{"compound": "Be₂Cd₃Se₄Te", "space_group": "R3m", "method": "r²SCAN", "crystal density [g/cm³]": 5.261, "mean nearest-neighbour distance [Å]": 2.472, "lattice parameter along the a axis [Å]": 4.099, "unit cell dimension c [Å]": 51.98, "average nearest-neighbor distance at the 4-coordinate Be site [Å]": 2.416}
{"compound": "CdSn3Se4", "space_group": "R-3m", "system": "R3m order with 12% unlike pairs", "method": "r²SCAN", "crystal density [g/cm³]": 6.223, "mean nearest-neighbour distance [Å]": 2.959, "lattice parameter along the a axis [Å]": 4.203, "unit cell dimension c [Å]": 82.11}
{"compound": "Sn6PdSe2", "space_group": "P-62m", "method": "r²SCAN", "crystal density [g/cm³]": 7.039, "mean nearest-neighbour distance [Å]": 2.919, "lattice parameter along the a axis [Å]": 7.877, "unit cell dimension c [Å]": 4.288, "average first-shell bond length around the Sn site [Å]": 3.311}
{"compound": "CaMgGa4", "space_group": "P6/mmm", "method": "r²SCAN", "crystal density [g/cm³]": 4.807, "mean nearest-neighbour distance [Å]": 2.767, "lattice parameter along the a axis [Å]": 4.498, "unit cell dimension c [Å]": 6.767, "average nearest-neighbor distance at the 14-coordinate Ca site [Å]": 3.263}
{"compound": "Ta₂RuCu", "space_group": "P4/mmm", "method": "r²SCAN", "crystal density [g/cm³]": 14.28, "mean nearest-neighbour distance [Å]": 2.707, "lattice parameter along the a axis [Å]": 3.212, "unit cell dimension c [Å]": 17.80, "average nearest-neighbor distance at the 14-coordinate Ta site [Å]": 2.892}
{"compound": "Ti3Ru2Pt", "space_group": "P4/mmm", "method": "r²SCAN", "crystal density [g/cm³]": 10.06, "mean nearest-neighbour distance [Å]": 2.666, "lattice parameter along the a axis [Å]": 3.129, "unit cell dimension c [Å]": 9.115, "average nearest-neighbor distance at the 14-coordinate Ti site [Å]": 2.862}
{"compound": "GaLiRh₄Ge₂", "space_group": "P4/mmm", "method": "r²SCAN", "crystal density [g/cm³]": 9.943, "mean nearest-neighbour distance [Å]": 2.574, "lattice parameter along the a axis [Å]": 4.219, "unit cell dimension c [Å]": 5.945, "average nearest-neighbor distance at the 8-coordinate Rh site [Å]": 2.580}
{"compound": "ZnN2O6", "space_group": "Pa-3", "system": "-0.8% uniaxial strain along [110]", "method": "PBEsol", "crystal density [g/cm³]": 2.995, "mean nearest-neighbour distance [Å]": 1.353, "shortest O–neighbor distance in the first coordination shell [Å]": 1.258, "longest O–neighbour distance in the first coordination sphere [Å]": 1.259, "average transverse strain [%]": 0.286}
{"compound": "Ni₆Co₂FeMn₃", "space_group": "Pmm2", "method": "PBEsol", "crystal density [g/cm³]": 8.920, "mean nearest-neighbour distance [Å]": 2.424, "lattice parameter along the a axis [Å]": 3.544, "cell parameter along the b axis [Å]": 4.902, "unit cell dimension c [Å]": 7.401, "average nearest-neighbor distance at the 12-coordinate Co site [Å]": 2.465}
{"compound": "PtS₂", "space_group": "Pnnm", "method": "r²SCAN", "crystal density [g/cm³]": 7.972, "mean nearest-neighbour distance [Å]": 2.392, "lattice parameter along the a axis [Å]": 5.336, "cell parameter along the b axis [Å]": 5.510, "unit cell dimension c [Å]": 3.673, "average nearest-neighbor distance at the 6-coordinate Pt site [Å]": 2.402, "lab value": "PtS2 (P-3m1): density 7.66 g/cm³ (298 K)"}
{"compound": "Sb4GaAs5", "space_group": "I-4", "method": "r²SCAN", "crystal density [g/cm³]": 5.554, "mean nearest-neighbour distance [Å]": 2.584, "lattice parameter along the a axis [Å]": 8.641, "unit cell dimension c [Å]": 7.459, "average nearest-neighbor distance at the 4-coordinate Sb site [Å]": 2.867}
{"compound": "Ga₆NiLi", "space_group": "P4/mmm", "method": "PBEsol", "crystal density [g/cm³]": 5.932, "mean nearest-neighbour distance [Å]": 2.505, "lattice parameter along the a axis [Å]": 3.971, "unit cell dimension c [Å]": 8.593, "average nearest-neighbor distance at the 16-coordinate Li site [Å]": 3.284}